Simulation summary

crystal, space group, functional, result
Mn2Rh3Si, "Cmmm, No. 65", r²SCAN, Si local moment -0.03 μB
EuMg2As2, "P-3m1, No. 164", r²SCAN, Eu local moment 6.86 μB; As local moment -0.03 μB
Ca8NiZn2, "C2/m, No. 12", r²SCAN, Ni local moment 0.11 μB; Zn local moment 0.04 μB
Ti2Mn2RuIrSi2, "P-4m2, No. 115", r²SCAN, Ti local moment -0.14 μB; Ru local moment 0.11 μB; Ir local moment 0.04 μB
Ce2NiB10, "Pbam, No. 55", r²SCAN, Ce local moment 0.59 μB; Ni local moment 0.04 μB
Fr2CrBr4, "I4/mmm, No. 139", r2SCAN+U+rVV10, Cr local moment 3.65 μB
Y2CoRuSi2, P-4m2, r²SCAN, Co local moment 0.11 μB; Ru local moment -0.05 μB
C2H18CoN2O12S2, P-1, r2SCAN+U+rVV10, Co local moment 2.65 μB
Rb2KThF8, "I-4m2, No. 119", r²SCAN, F local moment 0.13 μB
LiNpSn2Br8, "P2/m, No. 10", r2SCAN+rVV10, Np local moment 3.76 μB
CuMnO3, "P-1, No. 2", r2SCAN+U, Cu local moment -0.66 μB; Mn local moment 2.60 μB
SrMn2Al9, P6/mmm, r²SCAN, Sr local moment -0.04 μB; Mn local moment 1.90 μB
AuNpI6, "C2/m, No. 12", r2SCAN+rVV10, Au local moment -0.26 μB; Np local moment 3.14 μB
LiEuO2, "Pnma, No. 62", r²SCAN, Eu local moment 5.94 μB
CaMg30MnO32, "P4/mmm, No. 123", r2SCAN+U, Mn local moment 4.09 μB
K2Ce2VS6, "C2/m, No. 12", r2SCAN+rVV10, Ce local moment 0.36 μB; V local moment 2.07 μB